DFT results

Q: What does HSE06 ΔSCF on r2SCAN+rVV10 geometries give for a C atom (in a molecule with no bond to the surface; bonded to 3 H and N; one of 2 alike) of intact adsorbed HNMe2 on a-SiO₂ with OH coverage of 4.1 nm⁻² (surface coverage 0.69 nm⁻²) (remark: its lab check passed, but had no case like this; one small patch, and a learned potential made the glass; the surface is metastable, as it has a lower form; at best metastable, as a reacted form is lower)?
A: The C 1s core-level binding energy (CLBE, from the surface's pre-adsorption vacuum level, aligned to one measured peak) is 291.47 eV.